RPBE at r2SCAN's lattice gives Al at the Si position adjacent to H at an interstitial site (Al_Si–H_i) in beta-silicon nitride (P63/m) (defect charge 0, C1 point symmetry) a length of the defect's H-N bond of 1.069 Å and a d(H···N) from the defect H to the closest acceptor it faces of 1.667 Å. r2SCAN gives a vacancy of B next to interstitial H in h-BN (P63/mmc) (at the measured lattice, charge 0, Cs symmetry) a length of the defect's H-N bond of 1.019 Å, a d(H···N) from the defect H to the closest acceptor it faces of 1.944 Å and a total magnetic moment (spin contribution) of 2 μ_B. r2SCAN predicts that Fe at the Ga position adjacent to H at an interstitial site (Fe_Ga–H_i) in wurtzite gallium nitride (P63mc) (trigonal C_3v center, charge q = +1) has a length of the defect's H-N bond of 1.017 Å and a total magnetic moment (spin contribution) of 5 μ_B.